Calculated properties

r²SCAN+rVV10 predicts that layered hexagonal phase of GaN containing zinc at 8.33% and silicon at 8.33% of the cation sites, constrained to stay flat (stress-free, one quasi-random Ga40Zn4Si4N48 cell) has a mean qB(Ga) of 1.70 e, a mean qB(Zn) of 1.14 e, a mean qB(Si) of 3.12 e and a mean qB(N) of -1.77 e.